First-principles data

* Mg4FeO5 (P-1): r2SCAN+U one-dimensional r.m.s. amplitude of vibration of magnesium atoms at 0 K 0.047 Å, one-dimensional r.m.s. amplitude of vibration of iron atoms at 0 K 0.039 Å, one-dimensional r.m.s. amplitude of vibration of oxygen atoms at 0 K 0.052 Å
* SnV3O8 (P1): HSE06 hybrid DFT high-frequency dielectric constant 6.24, refractive index (RI) 2.50, birefringence 0.230, sub-bandgap reflectance 0.184, electronic contribution to the polarizability 18.8 Å³ per formula unit
* Sr2BiScO6 (P21/c): r2SCAN meta-GGA static dielectric constant 20.7
* Ba2GeO4 (P21/c): r2SCAN meta-GGA r.m.s. amplitude of vibration of barium parallel to the a axis at 298 K 0.107 Å, u_rms(Ba) along b at 298 K 0.084 Å, √⟨u_c²⟩ of Ba at 298 K 0.101 Å, r.m.s. amplitude of vibration of germanium parallel to the a axis at 298 K 0.080 Å, u_rms(Ge) along b at 298 K 0.072 Å, √⟨u_c²⟩ of Ge at 298 K 0.079 Å
* CuPtO2 (Pmna): HSE06 hybrid DFT high-frequency dielectric constant 6.55, refractive index (RI) 2.56, birefringence 0.176, sub-bandgap reflectance 0.192, electronic contribution to the polarizability 7.30 Å³ per formula unit
* MoGe2 (Pnma): r2SCAN with spin–orbit coupling (remark: The undoped crystal's own electrons and holes change the coefficient by 10 μV/K or more up to 10²¹ per cm³ at 300 K, up to 10²¹ at 600 K and up to 10²¹ at 900 K, and the second set's often at heavier doping and lower temperature too. Those values, of which some even have their sign reversed, hang on the overlap, and on giving electrons and holes the same relaxation time. HSE06 gives these bands no gap) undoped electrical conductivity over relaxation time along the a axis at 300 K 29 ×10¹⁸ per Ω m s, undoped electrical conductivity over relaxation time along the a axis at 600 K 33 ×10¹⁸ per Ω m s, undoped electrical conductivity over relaxation time along the a axis at 900 K 38 ×10¹⁸ per Ω m s, undoped electrical conductivity over relaxation time along the b axis at 300 K 32 ×10¹⁸ per Ω m s, undoped electrical conductivity over relaxation time along the b axis at 600 K 35 ×10¹⁸ per Ω m s, undoped electrical conductivity over relaxation time along the b axis at 900 K 39 ×10¹⁸ per Ω m s
* LuBi2O4Br (P4/mmm): r2SCAN meta-GGA average phonon frequency of the Lu atoms 118 cm^-1, average phonon frequency of the Bi atoms 116 cm^-1, average phonon frequency of the O atoms 396 cm^-1, average phonon frequency of the Br atoms 86 cm^-1
* SrAl2Sb2 (R-3m), holes: HSE06 with spin–orbit coupling largest ratio of power factor to scattering time at 300 K 2.0 ×10¹⁰ W/(m K² s), largest ratio of power factor to scattering time at 600 K 5.5 ×10¹⁰ W/(m K² s), largest ratio of power factor to scattering time at 900 K 10 ×10¹⁰ W/(m K² s)